DFT results

Formula & Space group & Theory & Remark & Effective mass of electrons [m_e] \\
\hline
Sr4OSe3 & Pmmm, orthorhombic & DFT (r2SCAN) & doubtful & 0.47 \\